crystal; system; theory; remark; total electron impact ionisation cross-section at 70 eV [Å²]; total electron impact ionisation cross-section at 100 eV [Å²]; total electron impact ionisation cross-section at 200 eV [Å²]; total electron impact ionisation cross-section at 500 eV [Å²]; total electron impact ionisation cross-section at 1000 eV [Å²]
gaseous Si(vinyl)2; name: divinylsilicon; binary-encounter-Bethe (BEB) theory on G0W0 levels//ωB97X-D3(BJ); not checked against measurements; 14.5; 13.7; 10.4; 5.94; 3.56
gaseous SiCl2(OH2); name: aquadichlorosilicon; binary-encounter-Bethe (BEB) theory on G0W0 levels//ωB97X-D3(BJ); not checked against measurements; 12.9; 12.3; 9.48; 5.43; 3.26
gaseous Te(tBu)F; name: (tert-butyl)fluorotellurium; binary-encounter-Bethe (BEB) theory on G0W0 levels//ωB97X-D3(BJ); not checked against measurements; 17.7; 17.1; 13.5; 7.87; 4.76
gaseous Mn(SiH3)(CO)4; name: tetracarbonyl(silyl)manganese; binary-encounter-Bethe (BEB) theory on G0W0 levels//ωB97X-D3(BJ); not checked against measurements; 19.9; 20.1; 17.0; 10.6; 6.57
gaseous MgH(OMe); name: hydrido(methoxo)magnesium; binary-encounter-Bethe (BEB) theory on G0W0 levels//ωB97X-D3(BJ); not checked against measurements; 8.43; 8.08; 6.30; 3.66; 2.21
gaseous ScH(NEtMe)2; name: bis(ethylmethylamido)hydridoscandium; binary-encounter-Bethe (BEB) theory on G0W0 levels//ωB97X-D3(BJ); not checked against measurements; 28.1; 27.2; 21.4; 12.5; 7.53
gaseous CrOCl; name: chlorooxochromium; binary-encounter-Bethe (BEB) theory on G0W0 levels//ωB97X-D3(BJ); not checked against measurements; 8.26; 8.31; 7.02; 4.36; 2.71
gaseous Pd(PF3); name: (trifluorophosphine)palladium; binary-encounter-Bethe (BEB) theory on G0W0 levels//ωB97X-D3(BJ); not checked against measurements; 12.9; 13.2; 11.4; 7.25; 4.54